DFT results

MnFe5Se6 [P-3m1], -1.2% biaxial strain in the (0001) plane | GGA-PBE | density of states within about 0.4 eV of the Fermi level: 0.961 states/eV per atom | spin polarisation near the Fermi level: -0.39 % | largest spin moment on one atom: 2.595 μB
PbGeSiO₆ [P2] | r²SCAN | mean electron mass: 0.67 electron masses
AgCu2Al [R-3m], at 4 GPa | r²SCAN | density of states within about 0.2 eV of the Fermi level: 0.260 states/eV per atom
Ta3Ru2 [P4/mmm], +1% biaxial strain in the (100) plane | GGA-PBEsol | volume: 15.9 Å³ per atom